At the r2SCAN+rVV10 level, a (11-20)-oriented surface of FeLa2O6Pd [R-3, No. 148] (11.3 Å film) (remark: not the ground state) shows a workfunction of 4.95 eV.

According to r2SCAN meta-GGA, a (001)-oriented surface of Au2MnSn6 [Immm, No. 71] (21.4 Å film) has a workfunction of 4.47 eV.